Simulation summary

PBE0-D3(BJ) gives the gas-phase reaction RhCl(cod) + NH3 → Rh(NH2)(cod) + HCl (cod: 1,5-cyclooctadiene) (remark: not checked against measurements) a ΔH_298K for the reaction of 130.2 kJ/mol and a reaction entropy ΔS_r (298 K, 1 bar) of -3 J/(mol K). transition-state theory on HSE06-D3(BJ)//r2SCAN+rVV10 gives the reaction O-H* + HfCl4 → O-HfCl3* + HCl (first ligand exchange) on dried amorphous SiO2, with strained, exposed Si and 1.4 free OH per nm² (1.45 nm² cell) (remark: r2SCAN+rVV10 missed its lab check on barriers; a higher saddle may lie on the way; a lower path may exist; one patch of a glass that a learned potential made) a log10 of the reaction rate per free site in s⁻¹ from the gas at 1 Torr and 400 °C of 4.2, a base-10 logarithm of the rate constant (s⁻¹) at 100 °C, with the adsorbed state as the initial state of 1.8, a base-10 logarithm of the rate constant (s⁻¹) at 200 °C, with the adsorbed state as the initial state of 4.1, a base-10 logarithm of the rate constant (s⁻¹) at 300 °C, with the adsorbed state as the initial state of 5.6 and a base-10 logarithm of the rate constant (s⁻¹) at 400 °C, with the adsorbed state as the initial state of 6.6. rev-vdW-DF2 predicts that the H-transfer step from adsorbed CH3CH(CH)NCHCNC(CH2)CH2 to the Ni(111) surface, CH3CH(CH)NCHCNC(CH2)CH2* → CH3CH(C)NCHCNC(CH2)CH2* + H* (remark: this method missed its lab check) has an activation energy (E_a) relative to the adsorbed reactant state of 0.58 eV. r2SCAN on r2SCAN+rVV10 geometries gives a free-standing (100) film of 8 cation layers cut from anatase (I41/amd) TiO2 (bare) (remark: not checked against measurements; these methods wrongly put other TiO2 phases below rutile) a ΔE vs. bulk rutile (P42/mnm) of 177.3 meV per cation and an excess energy of the underlying bulk polymorph over bulk rutile (P42/mnm) of -42.5 meV per cation.